r²SCAN gives InGaZnO4:S (R3m) at a doping concentration of 7.7×10²⁰ cm⁻³ (1.56% of O replaced) (crystal with Ga and Zn in separate layers, periodic array of neutral dopants, site beside 1 Ga and 3 Zn, at the undoped r2SCAN lattice, site symmetry 3m) (remark: not checked against measurements; another form is close in energy, and other methods may prefer it) a Δc/c upon cell relaxation of 0.537 %, a relative change in lattice parameter perpendicular to c at zero stress of 0.176 %, a (Δa/a)/N_dopant of 3.87 Å3 and a theoretical shift in band-gap energy when only the dopants' lattice strain is included of -0.040 eV.
r²SCAN gives InGaZnO4:Si (R3m) at a doping concentration of 4.9×10²⁰ cm⁻³ (4% of Zn replaced) (crystal with Ga and Zn in separate layers, periodic array of neutral dopants, at the undoped r2SCAN lattice, site symmetry m) (remark: not checked against measurements) a Δc/c upon cell relaxation of 0.253 %, a relative change in lattice parameter perpendicular to c at zero stress of 0.013 %, a (Δa/a)/N_dopant of 1.89 Å3 and a theoretical shift in band-gap energy when only the dopants' lattice strain is included of -0.015 eV.